the (011) PTO surface (P2_1/m) (terminated by Pb over O) was studied in r2SCAN, where its specific surface energy equals 0.55 J m-2. Within r2SCAN, the (11-20) CsNdO2 surface (P6_3/mmc) (terminated by CsNdO2 over CsNdO2) is found to have a specific surface energy of 0.74 J m-2. the (101) Sr2Pt2Cd surface (Immm) (terminated by half a layer of Cd over Sr) was studied in r2SCAN, where its specific surface energy equals 0.80 J m-2. Within r2SCAN, the (110) surface of V2O5 (Fdd2) (ending in O over O and V) is found to have a specific surface energy of 0.37 J m-2. Within r2SCAN, the (010) surface of Rb3VO(CO3)(O2)2 (Cm) (ending in Rb over O) is found to have a specific surface energy of 0.26 J m-2. Within r2SCAN, the (010) α-gadolinium metaborate surface (terminated by 2 B over 2 O) is found to have a specific surface energy of 0.66 J m-2. the (010) Sm2Ta2O7Cl2 surface (C2/m) (terminated by Sm2Ta2O7Cl2 over Sm2Ta2O7Cl2) was studied in r2SCAN, where its specific surface energy equals 1.10 J m-2. The (010) surface of NaAuS4O14 (P21/c) (ending in O over O, S and 2 O) was studied in r2SCAN, where its specific surface energy equals 0.11 J m-2. the (110) indium niobate surface (C2/m) (terminated by O over O and In) was studied in r2SCAN, where its specific surface energy equals 0.82 J m-2. the (0001) RuIrF6 surface (R-3) (terminated by half a layer of Ir over 3 F) was studied in r2SCAN, where its specific surface energy equals 1.00 J m-2. the (10-10) Mn3Nb6O11 surface (P-3m1) (terminated by half a layer of O over MnO) was studied in r²SCAN+U, where its specific surface energy equals 1.62 J m-2. Within r2SCAN, the (001) CaCr2P2 surface (I4/mmm) (terminated by half a layer of Ca over P) is found to have a specific surface energy of 0.85 J m-2. Within r2SCAN, the (100) surface of PtAsP (P213) (ending in AsP over Pt) is found to have a specific surface energy of 1.41 J m-2. Within r²SCAN+rVV10, the (210) Bi(TeO3)I surface (P2_1/c) (terminated by TeO (out of BiTeO2) over half a layer of O, Te, half a layer of I, O, half a layer of O, half a layer of I, half a layer of O, BiO (out of BiTeO2) and Bi) is found to have a specific surface energy of 0.35 J m-2. Within r2SCAN, the (001) sodium orthothioborate surface (C2/c) (terminated by half a layer of Na over BS3) is found to have a specific surface energy of 0.36 J m-2. the (14-50) Zr3Pd4 surface (R-3) (terminated by Pd over Zr) was studied in r2SCAN, where its specific surface energy equals 1.57 J m-2. Within r²SCAN+rVV10, the (010) InAl2As3 surface (Cc) (terminated by InAlAs2 over As) is found to have a specific surface energy of 0.85 J m-2. the (001) SrAg2 surface (Imma) (terminated by Sr over 2 Ag) was studied in r2SCAN, where its specific surface energy equals 0.82 J m-2. the (110) Sc2Zr2O7 surface (C2/m) (terminated by O over O and Sc) was studied in r2SCAN, where its specific surface energy equals 1.21 J m-2. Within r2SCAN, the (100) surface of FeCoSn2 (P2/m) (ending in half a plane of FeCo over 3 Sn) is found to have a specific surface energy of 1.21 J m-2. Within r2SCAN, the (110) cubic Laves phase UMn2 surface (terminated by half a layer of Mn over UMn) is found to have a specific surface energy of 1.75 J m-2. Within r2SCAN, the (010) CaYCuSe2S surface (Cmcm) (terminated by Ca over 2 Se) is found to have a specific surface energy of 0.60 J m-2. the (001) eta-Ta2N3 surface (Pnma) (terminated by Ta over N) was studied in r2SCAN, where its specific surface energy equals 2.23 J m-2. Within r2SCAN, the (001) 6-manganese tetraphosphide surface (terminated by P over P and Mn) is found to have a specific surface energy of 1.01 J m-2.